Relaxed structures from a DFT study of the aqueous oxidation of the Si-Si bond of Si(OH)3-SiH2PH2 (a cluster model of phosphorus-doped silicon) by peracetic acid; 3 further explicit waters, multistep oxidation

They can include metastable forms and fragments. Learned potentials proposed many of the starting structures.

The reactants' complex (2 C, 17 H, 9 O, 1 P and 2 Si atoms, singlet), relaxed in B3LYP-D4 in a continuum of water:
31
pbc="F F F"
O -1.421 -1.902 1.558
Si -0.09 -1.016 1.255
O -0.46 0.584 1.418
O 0.401 -1.148 -0.333
Si 1.627 -1.679 2.702
P 3.418 -0.322 2.34
O -2.318 1.641 -0.153
O -1.509 1.714 -1.33
C -1.753 0.715 -2.208
C -0.901 0.867 -3.43
O -2.555 -0.175 -2.01
O 2.08 0.848 -1.325
O -3.677 -1.272 0.282
O 1.471 2.303 0.901
H -2.282 -1.682 1.097
H 0.276 1.258 1.284
H 0.623 -2.027 -0.679
H 1.949 -3.117 2.495
H 1.207 -1.496 4.117
H 3.686 -0.821 1.037
H 4.365 -1.157 2.991
H -1.667 1.243 0.503
H -0.255 -0.02 -3.505
H -1.56 0.888 -4.311
H -0.287 1.775 -3.395
H 1.706 1.231 -2.133
H 1.475 0.111 -1.085
H -4.19 -0.639 0.807
H -3.341 -0.755 -0.485
H 2.2 2.178 1.531
H 1.781 1.871 0.064

The products' complex (2 C, 17 H, 9 O, 1 P and 2 Si atoms, singlet), relaxed in B3LYP-D4 in a continuum of water:
31
pbc="F F F"
O -0.219 2.728 -0.287
Si 0.362 1.219 -0.141
O -0.618 0.094 -0.825
O 1.8 1.131 -0.886
Si 1.467 -0.135 2.399
P 1.599 -2.25 1.626
O 0.533 0.881 1.467
O 2.193 -1.071 -2.376
C 1.442 -2.033 -2.547
C 1.865 -3.293 -3.24
O 0.193 -2.052 -2.123
O -2.7 2.871 0.809
O -1.489 2.122 3.105
O -3.192 0.397 -0.295
H -1.127 2.912 0.065
H -1.603 0.126 -0.634
H 1.961 0.333 -1.454
H 2.843 0.411 2.482
H 0.845 -0.147 3.741
H 0.221 -2.338 1.289
H 2.027 -1.868 0.327
H -0.737 1.732 2.614
H 1.873 -4.113 -2.504
H 1.135 -3.557 -4.019
H 2.865 -3.177 -3.674
H -2.395 2.712 1.739
H -3.271 3.654 0.831
H -0.073 -1.21 -1.639
H -1.098 2.833 3.635
H -3.177 1.29 0.126
H -3.527 -0.203 0.39

An intermediate (2 C, 17 H, 9 O, 1 P and 2 Si atoms, singlet), relaxed in B3LYP-D4 in a continuum of water:
31
pbc="F F F"
O 1.859 -1.179 0.026
Si 0.148 -0.868 -0.336
O 0.511 0.297 -1.501
O -0.043 -0.271 1.231
Si -0.236 -3.14 -0.888
P -0.601 -4.376 0.996
O -1.663 -0.805 -0.673
O -2.413 0.386 -0.226
C -2.56 1.326 -1.169
C -3.492 2.41 -0.713
O -2.008 1.284 -2.256
O 2.375 2.22 -1.095
O 3.246 0.749 0.83
O 1.639 1.174 2.793
H 2.995 1.447 0.125
H -0.281 0.623 -1.974
H -0.951 -0.018 1.45
H -1.373 -3.441 -1.799
H 0.979 -3.738 -1.517
H -1.596 -3.512 1.532
H 0.462 -3.796 1.741
H 2.74 1.004 1.68
H -3.634 2.398 0.375
H -3.101 3.381 -1.044
H -4.465 2.241 -1.202
H 1.644 1.577 -1.299
H 1.932 3.039 -0.823
H 2.722 -0.105 0.499
H 1.854 0.697 3.609
H 0.97 0.614 2.321
H 2.339 -1.617 -0.692

An intermediate (2 C, 17 H, 9 O, 1 P and 2 Si atoms, singlet), relaxed in B3LYP-D4 in a continuum of water:
31
pbc="F F F"
O 1.609 -0.188 1.019
Si -0.048 -0.24 0.122
O -0.424 1.21 0.867
O -0.325 -1.645 0.975
Si 1.021 -0.282 -1.981
P 1.807 -2.41 -2.213
O -1.571 -0.331 -0.862
O -2.807 -0.652 -0.147
C -3.512 0.425 0.238
C -4.85 0.028 0.785
O -3.098 1.567 0.144
O 1.132 3.474 1.067
O 3.079 -2.369 0.966
O 3.236 1.817 0.706
H 2.931 -2.691 0.056
H -1.295 1.555 0.579
H -1.135 -2.117 0.735
H 0.181 0.121 -3.139
H 2.225 0.594 -1.971
H 2.163 -2.336 -3.585
H 0.54 -3.012 -2.426
H 2.743 -3.078 1.539
H -5.013 0.556 1.735
H -5.618 0.363 0.069
H -4.933 -1.057 0.927
H 0.903 4.048 0.32
H 0.531 2.694 0.988
H 2.25 0.586 0.871
H 3.555 1.852 -0.209
H 2.574 2.553 0.782
H 2.15 -1.037 1.042

A reactant or product on its own (7 H, 4 O, 1 P and 2 Si atoms, singlet), relaxed in B3LYP-D4 in a continuum of water:
14
pbc="F F F"
O 0.739 -0.052 1.903
Si -0.097 0.945 0.907
O -1.71 0.691 0.963
O 0.02 2.517 1.325
O 0.522 0.682 -0.569
Si 0.825 -0.462 -1.724
P -0.512 -2.275 -1.563
H 0.502 -0.078 2.843
H -2.054 -0.171 0.685
H 0.897 2.913 1.434
H 2.233 -0.907 -1.598
H 0.614 0.174 -3.045
H -0.275 -2.461 -0.173
H -1.704 -1.519 -1.389
